| crystal | space group | system | functional | remark | base-10 logarithm of the number of vacancies per host atom needed to bind half of the iodine atoms at 100 °C | base-10 logarithm of the number of vacancies per host atom needed to bind half of the iodine atoms at 400 °C | base-10 logarithm of the number of vacancies per host atom needed to bind half of the iodine atoms at 800 °C |
|---|---|---|---|---|---|---|---|
| NTa | P-6m2 | iodine trapped by the tantalum vacancy | DFT (r2SCAN) | not checked against measurements; the small cell strains the interstitial, raising its energy | -141.5 | -78.5 | -49.4 |